Calculated properties

r2SCAN+U shifted to the HSE06 gap run on FeInO3 (Pnma) finished: direct absorption onset at α = 1 μm⁻¹ = 3.60 eV, calculated optical absorption onset relative to Eg = 0.61 eV, direct absorption onset at α = 10 μm⁻¹ = 3.79 eV, α_dir(589 nm) = 0.00 per μm, η_max of an ideal 0.5 μm thick solar cell (direct transitions only) = 0.8 %
r2SCAN+U shifted to the HSE06 gap run on SrNi2TeO6 (R3) finished: direct absorption onset at α = 1 μm⁻¹ = 4.17 eV, calculated optical absorption onset relative to Eg = 0.53 eV, direct absorption onset at α = 10 μm⁻¹ = 4.38 eV, α_dir(589 nm) = 0.00 per μm, η_max of an ideal 0.5 μm thick solar cell (direct transitions only) = 0.0 %
r2SCAN shifted to the HSE06 gap run on YBO2Se (Cmc2_1) finished: direct absorption onset at α = 1 μm⁻¹ = 3.85 eV, calculated optical absorption onset relative to Eg = 0.56 eV, direct absorption onset at α = 10 μm⁻¹ = 4.02 eV, α_dir(589 nm) = 0.00 per μm, η_max of an ideal 0.5 μm thick solar cell (direct transitions only) = 0.1 %
r2SCAN shifted to the HSE06 gap run on Rb3Hg2F7 (I4/mmm) finished: direct absorption onset at α = 1 μm⁻¹ = 4.82 eV, calculated optical absorption onset relative to Eg = 1.80 eV, direct absorption onset at α = 10 μm⁻¹ = 5.14 eV, α_dir(589 nm) = 0.00 per μm, η_max of an ideal 0.5 μm thick solar cell (direct transitions only) = 0.0 %
r2SCAN shifted to the HSE06 gap run on CmSiBO5 (P3_1) finished: direct absorption onset at α = 1 μm⁻¹ = 6.74 eV, calculated optical absorption onset relative to Eg = 0.19 eV, direct absorption onset at α = 10 μm⁻¹ = 7.99 eV, α_dir(589 nm) = 0.00 per μm, η_max of an ideal 0.5 μm thick solar cell (direct transitions only) = 0.0 %
r2SCAN+rVV10 shifted to the HSE06 gap run on Cs2Li2ThSe4 (C2/m) finished: direct absorption onset at α = 1 μm⁻¹ = 3.25 eV, calculated optical absorption onset relative to Eg = 0.50 eV, direct absorption onset at α = 10 μm⁻¹ = 3.89 eV, α_dir(589 nm) = 0.00 per μm, η_max of an ideal 0.5 μm thick solar cell (direct transitions only) = 2.6 %
r2SCAN shifted to the HSE06 gap run on zinkosite (zinc sulfate) finished: direct absorption onset at α = 1 μm⁻¹ = 7.64 eV, calculated optical absorption onset relative to Eg = 1.41 eV, direct absorption onset at α = 10 μm⁻¹ = 8.24 eV, α_dir(589 nm) = 0.00 per μm, η_max of an ideal 0.5 μm thick solar cell (direct transitions only) = 0.0 %
r2SCAN shifted to the HSE06 gap run on La3Cd2Sb3O14 (R-3m) finished: direct absorption onset at α = 1 μm⁻¹ = 4.56 eV, calculated optical absorption onset relative to Eg = 0.86 eV, direct absorption onset at α = 10 μm⁻¹ = 5.11 eV, α_dir(589 nm) = 0.00 per μm, η_max of an ideal 0.5 μm thick solar cell (direct transitions only) = 0.0 %